Simulation summary

Q: What does r2SCAN+rVV10 give for an F atom (bonded to P; accepting 2 H bonds from O; one of 4 alike) of intact adsorbed PF5 on hydroxylated α-Al₂O₃(0001) surface with 15.3 bridging OH groups per nm² (θ = 0.73 nm⁻²) (remark: at best metastable, as a reacted form is lower; a bond of the surface opens)?
A: The F–P bond length is 1.62 Å, the minimum H-to-acceptor distance in H-bonds accepted from oxygen donors is 1.95 Å and the vertical distance above the highest heavy atom of the adsorbate-free surface is 2.3 Å.